Computed values

Crystal	Symmetry	Theory	Magnetic moment [μB per atom]
O3 Pb1 V1	Pnma, #62	r2SCAN+U	0.20
Mo3Si4O8S6	P-62m	r2SCAN+rVV10	0.00
Sr2TiTaO6	Fm-3m	DFT-r2SCAN	0.00
NiGaSi	F-43m	DFT-r2SCAN	0.00
Al1 Mo2 Tc3 W1	P4/mmm, #123	DFT-r2SCAN	0.00
Al2 Mg1 Sb2 Te2 Zn1	P3m1, #156	DFT-r2SCAN	0.00
arsenolite (As4O6)	-	r2SCAN+rVV10	0.00
As4 Ga2 Hg1 Si1	I-42m, #121	r2SCAN+rVV10	0.00
NbC7	P-43m	DFT-r2SCAN	0.00
CsBa2Pd2Si15	Imma	DFT-r2SCAN	0.00
Be1 Cu4 P2	Ibam, #72	DFT-r2SCAN	0.00
O2 Po1	Pa-3, #205	DFT-r2SCAN	0.00
In7 O12 Sn1	R-3, #148	DFT-r2SCAN	0.00
As4 Si11	P-4m2, #115	DFT-r2SCAN	0.00
inverse perovskite LiBaF3	-	DFT-HSE06	0.00
Bi1 Te3 Y2	P-4m2, #115	r2SCAN+rVV10	0.00
BaWO3F2	Pmmn	DFT-HSE06	0.00
Ni1 Te2	Pnma, #62	DFT-r2SCAN	0.00
CuZn2S2I	P3m1	DFT-r2SCAN	0.00
KBaBiCdO6	F-43m	r2SCAN+rVV10	0.19
Ti5WO13	P21/c	DFT-HSE06	0.00
Al2 Cr1 Mo1 O6	P-3m1, #164	r2SCAN+U	0.30
Hf1 O7 P2	P21/c, #14	HSEsol	0.00
Ba1 P4 Sr1 Zn4	P-3m1, #164	r2SCANh	0.00